According to HSE06, a neutral La vacancy in LaPd6Bi [P4/mmm] (32-atom cell) has a density of states within about 0.4 eV of the Fermi energy of 0.288 states/eV per atom.
According to HSE06, a neutral Y vacancy (next to 3 P and 2 Se) in Y8P4Se3 [C2/m] (30-atom cell, from the pure elements) (remark: doubtful: it includes the strain energy of another functional's geometry) has a formation energy of 3.20 eV.
At the LDA level, In3AlP2As2 [Cmm2] shows an electron effective mass m* of 0.04 m₀.
According to PBEsol, the Va_Sb^× defect (site 2 of 4) in AsGaIn4Sb4 [Imm2, #44] (30 atoms per supercell, pure elements as reference) has a formation energy of 2.24 eV.